DFT results

We ran r²SCAN+U and HSE06 on V2In2O7 (Cm, monoclinic) and found that its static ε_r is 27.0.

When TaY3O7 (Cmcm, orthorhombic) is calculated with DFT-HSE06, the ε_∞ is 4.00, the refractive index is 2.00, the birefringence δ is 0.041, the below-gap reflectance is 0.111 and the α_el is 17.3 Å³ per formula unit.

When Bi2Ni2TiMg (I-42d, tetragonal) is calculated with DFT-r2SCAN, the highest electromechanical coupling k² in the thickness-shear mode is 0.5 %, the maximum effective transverse piezoelectric stress constant of a clamped thin film is 0.33 C/m2 and the highest figure of merit for piezoelectric energy harvesting is 0.37 GPa.

When CrGaBiO6 (P4_2nm, tetragonal) (absolute temperature 300 K) is calculated with DFT-r2SCAN, the κ_L is 7.7 W m-1 K-1, the phonon thermal conductivity of the isotopically pure crystal is 7.8 W m-1 K-1, the κ_L at 100 nm grain size is 5.1 W m-1 K-1, the lattice thermal diffusivity α_L is 2.7 mm²/s, the C_V is 2.88 MJ/(m³ K) and the specific-heat-weighted anharmonic phonon linewidth in percent of frequency is 2.0.

When InSc3S6 (R3, rhombohedral) is calculated with DFT-r2SCAN, the largest electro-optic tensor element r_ij is 1.27 pm/V, the maximum n³r is 26.5 pm/V and the highest n³r normalized by the relative permittivity in the field direction is 1.34 pm/V.

When MgCuO2 (Cmme, orthorhombic) (absolute temperature 300 K) is calculated with DFT-r2SCAN, the κ_L is 19 W m-1 K-1, the phonon thermal conductivity of the isotopically pure crystal is 20 W m-1 K-1, the κ_L at 100 nm grain size is 11 W m-1 K-1, the lattice thermal diffusivity α_L is 5.5 mm²/s, the C_V is 3.48 MJ/(m³ K) and the specific-heat-weighted anharmonic phonon linewidth in percent of frequency is 1.4.

We ran DFT-r2SCAN on hydroxylborite (Mg3BO6H3) and found that its per-axis rms displacement of Mg atoms from equilibrium at 298 K is 0.074 Å, its per-axis rms displacement of H atoms from equilibrium at 298 K is 0.169 Å, its per-axis rms displacement of B atoms from equilibrium at 298 K is 0.067 Å and its per-axis rms displacement of O atoms from equilibrium at 298 K is 0.079 Å.

We ran DFT-r2SCAN on TaGaSr2O6 (C2/m, monoclinic) (absolute temperature 300 K) and found that its 50% quantile of the κ_L-weighted phonon frequency distribution is 111 cm⁻¹ and its 90% quantile of the κ_L-weighted phonon frequency distribution is 342 cm⁻¹.